Simulation summary

Ti₆Os₇Al₁₆ [Fm3̄m, cubic] was studied in r2SCAN, where its states at the Fermi level per eV per atom of its element (Ti 3d) equals 1.26, its states at the Fermi level per eV per atom of its element (Os 5d) equals 0.56 and its states at the Fermi level per eV per atom of its element (Al 3p) equals 0.19. Y₄Rh₂IrCu [P4/mmm, tetragonal] was studied in r2SCAN, where its states at the Fermi level per eV per atom of its element (Y 4d) equals 0.45, its states at the Fermi level per eV per atom of its element (Rh 4d) equals 0.44, its states at the Fermi level per eV per atom of its element (Ir 5d) equals 0.50 and its states at the Fermi level per eV per atom of its element (Cu 3d) equals 0.11. MgPt₅Ga [P4/mmm, tetragonal] was studied in r2SCAN, where its states at the Fermi level per eV per atom of its element (Pt 5d) equals 0.85, its states at the Fermi level per eV per atom of its element (Ga 4s) equals 0.097 and its states at the Fermi level per eV per atom of its element (Ga 4p) equals 0.39. AuNpI₆ [C2/m, monoclinic] was studied in r2SCAN+rVV10, where its states at the Fermi level per eV per atom of its element (Au 5d) equals 0.39, its states at the Fermi level per eV per atom of its element (Np 6d) equals 0.006, its states at the Fermi level per eV per atom of its element (Np 5f) equals 0.24 and its states at the Fermi level per eV per atom of its element (I 5p) equals 0.21. CoTeS [P3m1, trigonal] was studied in r2SCAN+rVV10, where its states at the Fermi level per eV per atom of its element (Co 3d) equals 0.58, its states at the Fermi level per eV per atom of its element (Te 5s) equals 0.011, its states at the Fermi level per eV per atom of its element (Te 5p) equals 0.35 and its states at the Fermi level per eV per atom of its element (S 3p) equals 0.40. BaCoGa₆ [P4/mmm, tetragonal] was studied in r2SCAN, where its states at the Fermi level per eV per atom of its element (Ba 5d) equals 0.32, its states at the Fermi level per eV per atom of its element (Co 3d) equals 0.59, its states at the Fermi level per eV per atom of its element (Ga 4s) equals 0.033 and its states at the Fermi level per eV per atom of its element (Ga 4p) equals 0.22. Within r2SCAN, Ti5Sn2N3 [R-3m] is found to have a states at the Fermi level per eV per atom of its element (Ti 3d) of 1.10, a states at the Fermi level per eV per atom of its element (Sn 5s) of 0.050, a states at the Fermi level per eV per atom of its element (Sn 5p) of 0.19 and a states at the Fermi level per eV per atom of its element (N 2p) of 0.15. Within r2SCAN, TiAgAl [Imma, orthorhombic] is found to have a states at the Fermi level per eV per atom of its element (Ti 3d) of 0.94, a states at the Fermi level per eV per atom of its element (Ag 4d) of 0.065 and a states at the Fermi level per eV per atom of its element (Al 3p) of 0.23.